Simulation summary

lead strontium zirconium oxide PbSrZr2O6 [#225] by SevenNet-0 (machine-learned potential) -> lowest zone-center optical phonon frequency (negative if imaginary) -173.3 cm⁻¹
InGaAsSb [#25], under biaxial strain of -3% in the (001) plane by PET-MAD-S 1.6 (machine-learned potential) -> lowest zone-center optical phonon frequency (negative if imaginary) 53.51 cm⁻¹
CuPt-ordered In0.5Ga0.5P [#160] by DFT-PBEsol -> lowest zone-center optical phonon frequency (negative if imaginary) 62.25 cm⁻¹
ordered Cd0.5Zn0.5 [#227] by PET-OMat-S (machine-learned potential) -> lowest zone-center optical phonon frequency (negative if imaginary) 66.57 cm⁻¹